Simulation summary

We ran optB88-vdW on orthorhombic Mo3ReS8 (#25) (biaxial ε_∥ = +2%, (010) plane) and found that its calculated band gap is 0.00 eV.
When monoclinic BaPbN2C2S2Cl2 (#6) (-2.4% uniaxial deformation along [010], cell otherwise fixed) is calculated with WC, the electron effective mass is 0.84 mₑ.
We ran GFN1-xTB (tight binding) on tetragonal Al4NPAs2 (#111) (remark: without LO-TO splitting) and found that its highest phonon wavenumber at q = 0 (without LO–TO splitting) is 404 cm^-1.
We ran DFT (LDA) on TaNb2N3 (P-6m2) (remark: doubtful) and found that its electronic density of states near the Fermi level (within about 0.2 eV) is 0.095 states/eV per atom.
When hexagonal copper(II) selenide (P = 10 GPa) is calculated with DFT-PBEsol, the relative volume change is -9.670 %.
We ran DFT-PBEsol on trigonal InGaPAs (#156) (+1.5% axial strain in the [0001] direction) (remark: without LO-TO splitting) and found that its highest phonon wavenumber at q = 0 (without LO–TO splitting) is 329 cm^-1.
We ran DFT-PBEsol on orthorhombic Li2YTe2F (#65) and found that its formation energy per atom is -1.66 eV per atom.
When 1H-CaAlSi (under biaxial strain of +1.5% in the (0001) plane, other dimensions fixed) is calculated with DFT-PBE, the average nearest-neighbor distance ⟨d_NN⟩ is 2.741 Å, the shortest Ca nearest-neighbour distance is 3.294 Å and the largest Ca–ligand distance in the first coordination shell is 3.294 Å.